DFT results

| Crystal | Symmetry | System | Method | Remark | Result |
|---|---|---|---|---|---|
| TaNiRh | C2, no. 5 | - | vdW-DF2 | - | density of states within about 0.4 eV of the Fermi level 0.684 states/eV per atom |
| Sc2IrCu | P4/mmm, no. 123 | neutral scandium vacancy, 32-atom supercell | r2SCAN | - | density of states within about 0.4 eV of the Fermi level 0.539 states/eV per atom |
| LaAgSi | Cmcm | - | PBEsol | - | density of states within about 0.4 eV of the Fermi level 0.474 states/eV per atom; shear modulus (Hill average) 47.50 GPa; Young's modulus (Hill average) 120.0 GPa; Poisson's ratio (Hill average) 0.263; longitudinal speed of sound in a polycrystal 4.699 km/s; transverse speed of sound in a polycrystal 2.664 km/s |
| MoNi8 | I4/mmm, no. 139 | - | HSE06 | - | density of states within about 0.4 eV of the Fermi level 0.696 states/eV per atom |
| NbMoPt2Al4 | Pmm2, no. 25 | - | r²SCAN+SOC | - | density of states within about 0.4 eV of the Fermi level 0.601 states/eV per atom |
| AlGe13C2 | Cm, no. 8 | middle dopant pair | GFN1-xTB (tight binding) | - | density of states within about 0.4 eV of the Fermi level 0.180 states/eV per atom |
| IrCo14Ni | P4/mmm, no. 123 | neutral cobalt vacancy (site 5 of 5), 32-atom supercell | GAM | - | density of states within about 0.4 eV of the Fermi level 1.105 states/eV per atom; spin polarisation near the Fermi level -73.90 %; net spin moment of the cell 51.05 μB; largest spin moment on one atom 1.857 μB |
| SrPt2ZnIn | I-4m2, no. 119 | neutral platinum antisite on the indium site, 25-atom supercell | r2SCAN | - | density of states within about 0.4 eV of the Fermi level 0.407 states/eV per atom |
| Ti12AgZn3 | P4/mmm, no. 123 | - | HISS | - | density of states within about 0.4 eV of the Fermi level 0.824 states/eV per atom |
| NbCr6SnGe5 | P-6m2 | - | SCAN | - | density of states within about 0.4 eV of the Fermi level 0.837 states/eV per atom |
| SnMoTe4 | P-6m2 | - | MS-PBEl | doubtful | density of states within about 0.4 eV of the Fermi level 0.369 states/eV per atom |
| Ta8Pt | I4/mmm, no. 139 | - | rev-vdW-DF2 | - | density of states within about 0.4 eV of the Fermi level 0.843 states/eV per atom |
| Ba2IrO4 | I4/mmm, no. 139 | neutral oxygen vacancy (next to 1 Ir), 35-atom supercell | PBEsol | - | density of states within about 0.4 eV of the Fermi level 0.425 states/eV per atom |
| Ti7VSi8 | Pmmm | Ta substituting for Ti (site 5 of 5), 1 in 14 | vdW-DF-cx | - | density of states within about 0.4 eV of the Fermi level 0.643 states/eV per atom |
| Mg2YPd5 | I4/mmm, no. 139 | indium incorporated on the magnesium sublattice, 1 of 8 replaced | PBEsol | - | density of states within about 0.4 eV of the Fermi level 0.341 states/eV per atom |
| YMn6Ga2Sn4 | P6/mmm | - | SCAN+rVV10 | - | density of states within about 0.4 eV of the Fermi level 0.580 states/eV per atom; spin polarisation near the Fermi level -45.48 %; largest spin moment on one atom 2.657 μB |
| SrAu2Ag2 | I4/mmm, no. 139 | palladium incorporated on the silver sublattice, 1 of 10 replaced | HSE06 | - | density of states within about 0.4 eV of the Fermi level 0.267 states/eV per atom |
| L10 NiFe | P4/mmm, no. 123 | germanium incorporated on the nickel sublattice, doped with 6.25% germanium | PBEsol | - | density of states within about 0.4 eV of the Fermi level 0.831 states/eV per atom; spin polarisation near the Fermi level -25.46 %; net spin moment of the cell 48.79 μB; largest spin moment on one atom 2.556 μB |
| RuCoNi2 | P-6m2, no. 187 | copper incorporated on the ruthenium sublattice, doped with 25% copper | v2-sregTM | - | density of states within about 0.4 eV of the Fermi level 1.198 states/eV per atom; spin polarisation near the Fermi level -41.83 %; net spin moment of the cell 13.16 μB; largest spin moment on one atom 1.852 μB |
| NbCr2SeS5 | Cm, no. 8 | - | r²SCAN+rVV10 | - | density of states within about 0.4 eV of the Fermi level 0.370 states/eV per atom; spin polarisation near the Fermi level 55.79 %; largest spin moment on one atom 2.848 μB; energy of mixing from NbCr2Se6 and NbCr2S6 in the C2/m structure -7.494 meV/atom |
| NbVS4 | C2/m, no. 12 | - | r²SCAN+D3(BJ) | - | density of states within about 0.4 eV of the Fermi level 0.297 states/eV per atom; spin polarisation near the Fermi level -54.01 %; largest spin moment on one atom 1.205 μB |
| Ca4PdAu2Ag | R-3m, no. 166 | neutral silver vacancy, 32-atom supercell | LDA | - | density of states within about 0.4 eV of the Fermi level 0.569 states/eV per atom |
| ZrRuP | P31m | neutral Zr vacancy, 27-atom cell | r2SCAN | - | density of states within about 0.4 eV of the Fermi level 0.440 states/eV per atom |
| TiMo2S3Se3 | Cm, no. 8 | phosphorus incorporated on the sulfur sublattice (next to 1 Mo and 2 Ti), 1 of 9 replaced | rVV10 | - | density of states within about 0.4 eV of the Fermi level 0.398 states/eV per atom |